compound, symmetry, system, method, remark, total spin magnetic moment of the cell [μB], highest spin moment of any atom [μB]
C₂Ge₃Si₅, "C2, No. 5", "neutral V_Si center (site 1 of 3), supercell size: 30 atoms", r2SCAN meta-GGA, "doubtful: the moment doesn't fit the electron count, so bands are partly filled on this k-mesh", 1.199, 0.235
MgO₂Zn, "P3m1, No. 156", "neutral V_Mg center (site 3 of 4), supercell size: 48 atoms", DFT (PBE), "doubtful: the moment doesn't fit the electron count, so bands are partly filled on this k-mesh", 1.585, 0.241